Calculated properties

- rhombohedral GaCrF6 (R32): r²SCAN+U shear modulus 48 GPa, Young's modulus 106 GPa
- orthorhombic YCoGe2 (Cmcm): DFT-r2SCAN shear modulus 45 GPa, Young's modulus 120 GPa
- monoclinic Cd2Sn2As3P (C2): r²SCAN+rVV10 shear modulus 27 GPa, Young's modulus 70 GPa
- orthorhombic KICl2 (Pnma): r²SCAN+rVV10 shear modulus 6 GPa, Young's modulus 15 GPa
- orthorhombic Li2NbVS4 (Pmma): r²SCAN+rVV10 shear modulus 61 GPa, Young's modulus 146 GPa
- L12 HfAl3 (Pm-3m): DFT-r2SCAN shear modulus 74 GPa, Young's modulus 182 GPa
- tetragonal Mg2Ni4SnSb (P4/mmm): DFT-PBEsol shear modulus 51 GPa, Young's modulus 134 GPa
- rhombohedral Li5SrMgBi2Sb (R3m): r²SCAN+rVV10 shear modulus 24 GPa, Young's modulus 57 GPa
- rhombohedral La4Tl3 (R-3): DFT-r2SCAN shear modulus 11 GPa, Young's modulus 30 GPa
- orthorhombic Lu3AsSeS (Imm2): DFT-r2SCAN shear modulus 56 GPa, Young's modulus 140 GPa
- trigonal GeSb2 (P-3m1): r²SCAN+rVV10 shear modulus 37 GPa, Young's modulus 93 GPa
- orthorhombic In(SeO3)Br (Pnma): DFT-r2SCAN shear modulus 23 GPa, Young's modulus 57 GPa
- monoclinic Sr4AlNbO8 (P21/c): r²SCAN+rVV10 shear modulus 51 GPa, Young's modulus 132 GPa
- monoclinic Ta2O3(SeO3)2 (C2/m): r²SCAN+D4 shear modulus 30 GPa, Young's modulus 81 GPa
- tetragonal BeSi2CN2 (I-4m2): r²SCAN+rVV10 shear modulus 194 GPa, Young's modulus 458 GPa
- CrRu3B8 (P-6m2): DFT-PBEsol shear modulus 215 GPa, Young's modulus 524 GPa